defect chalcopyrite Ga2S4Zn (I-4, no. 82) by HSE06 → theoretical least direct gap 3.49 eV, theoretical band gap with spin-orbit coupling 3.47 eV, density 3.71 g/cm³, energy above competing phases -29 meV/atom; vs expt.: density 3.8 g/cm³ (defect chalcopyrite, structure assignment uncertain)
strontium copper phosphide (SrCu5P2) (Immm, no. 71) by r²SCAN → volume 15.0 Å³ per atom
silver mercury tin selenide (Ag2HgSnSe4) (Pmn2_1, no. 31), (010) face by r2SCAN+rVV10 → ionization energy 5.34 eV
Y3Sc2Ga3O12 (Ia-3d) by a fit to the RPA's screening (on r2SCAN's bands) → inverse range of the screening 1.42 Å⁻¹
silver zinc gallium sulfide (AgZn3GaS5) (P1, no. 1) by AMSET without the carriers' screening of phonons (r2SCAN's bands fitted to HSE06's, with spin-orbit coupling) → mobility of holes at 900 K by AMSET 2 cm²/(V s), peak power factor with holes at 900 K by AMSET 4.8 μW/(cm K²), Seebeck coefficient with 10¹⁹ holes per cm³ at 900 K by AMSET 530 μV/K, peak figure of merit with holes at 900 K for an assumed lattice 0.38, mobility of holes at 900 K by AMSET along the second-best axis 2 cm²/(V s), rate at which polar phonons scatter holes in the pure crystal at 900 K 383.9 per ps
potassium zirconium tin fluoride (KZrSnF7) (Pmna, no. 53) by PBE0 → electronic permittivity 2.47, lowest optical vibration at Γ 34 cm⁻¹, highest vibration at Γ, with the longitudinal shift 562 cm⁻¹
zirconium aluminum carbide (Zr3AlC4) (Pm-3m, no. 221) by linear response in PBEsol → electron-phonon coupling λ 0.42
BiIn2Te3 (Immm) by G0W0 from r2SCAN → lifetime of electrons at 2 eV by G0W0 7.9 fs, inelastic mean free path of electrons at 2 eV by G0W0 8.3 nm, inelastic mean free path of electrons at 5 eV by G0W0 1.93 nm, lifetime of holes at 2 eV by G0W0 9.5 fs, inelastic mean free path of holes at 2 eV by G0W0 6.5 nm
cesium silver arsenide (Cs3Ag3As2) (R-3m, no. 166) by r2SCAN+rVV10 → shear modulus 9 GPa, Young's modulus 24 GPa
AlGe2SiY2 (Pnma, no. 62) by r²SCAN → shear modulus 43 GPa, Young's modulus 109 GPa
CdCu2GeS3Se (Cm, no. 8) by TASK → theoretical excess of the least direct gap over the band gap in TASK 0.00 eV
aluminum titanium nitride (AlTi3N4) (Pm-3m, no. 221) by r2SCAN, from the Fermi surface → mean plasma frequency 6.63 eV
intermetallic ThScSn (P6_3/mmc, no. 194) by the bands' velocities (r2SCAN, with PBEsol's spin-orbit correction) → plasma energy in r2SCAN, with any correction for spin-orbit coupling 3.60 eV
1T-Se2Zr(0001) slab by r2SCAN+rVV10 → surface energy 0.16 J/m²
calcium vanadium oxide (Ca2V3O8) (C2/m, no. 12), (111) face by r²SCAN → surface energy 0.84 J/m²
intermetallic Ti2WIn (P4/mmm, no. 123) by Eliashberg theory (on r2SCAN's linear response, with PBEsol's spin-orbit correction) → product of λ and the phonons' mean square energy 209 meV², logarithmic mean energy of the phonons that couple in r2SCAN, with any correction for spin-orbit coupling 18.3 meV
pseudowollastonite-type BaGeO3 by r2SCANh → magnetic moment 0.00 μB per atom
Ho2O2Se (P-3m1) by HSE06 (remark: 4f levels left out) → theoretical band gap 3.10 eV
intermetallic CaCu4Al8 (I4/mmm, no. 139) by r²SCAN → volume 15.1 Å³ per atom
barium ruthenium oxide (Ba3Ru2O9) (R-3c, no. 167) by r²SCAN → density 6.26 g/cm³, energy above competing phases -18 meV/atom, cohesive energy 5.20 eV/atom
ordered Mg0.2Hg0.8Te (I-4m2, no. 119) by Boltzmann equation in r2SCAN → share of the lattice thermal conductivity that is tunnelling between modes in r2SCAN at 300 K 11.48 %, mean width of the phonons, as a share of their frequency, in r2SCAN at 300 K 7.1 %
intermetallic MgZrNi4 (F-43m, no. 216) by r²SCAN → density 7.39 g/cm³, energy above competing phases -36 meV/atom, cohesive energy 4.72 eV/atom, states at Fermi level 0.49 per eV per atom
copper zinc germanide (Cu6ZnGe) (P-6m2, no. 187) by r²SCAN → phonon-limited resistivity at 300 K along the best direction 5.35 μΩ cm
HfMoN2 (P63/mmc) by r²SCAN → volume 10.9 Å³ per atom